DFT results

- cubic Y2O3 (space group Ia-3), fluorine–hafnium defect pair (F(O)–Hf(Y)), charge 0, on the Y site with 6 O at 2.25 to 2.33 Å, atom: F with 4 Y at 2.28 to 2.44 Å and 5 O at 2.56 to 2.66 Å, part of the defect: HSE06 ΔSCF on r2SCAN geometries (remark: such values missed their lab check, which had only other elements) F 1s BE shift referenced to the fluorine-on-oxygen defect with charge +1 -1.71 eV
- 4H-SiC (space group P63mc), S on C's site next to interstitial C, on the hexagonal site of C, net spin 1 μB at charge +1 and 0 μB at charge 0, in a metastable form at charge 0: r2SCAN (remark: such barriers missed their lab check, and real ones can be far lower) classical electron capture barrier at charge +1 from the configuration coordinate diagram 1.30 eV, nonradiative electron capture barrier in the Marcus approximation, charge state +1 before capture 0.34 eV, Marcus hole-capture barrier, q = 0 0.29 eV